According to r2SCAN meta-GGA, In₃Ir₂Sr (Cmcm) has a resistivity times mean free path along worst axis of 31.6 ×10⁻¹⁶ Ω m².
At the r2SCAN meta-GGA level, In₂Ag₂La₂Ba (R3̄m) shows a resistivity times mean free path along worst axis of 37.7 ×10⁻¹⁶ Ω m².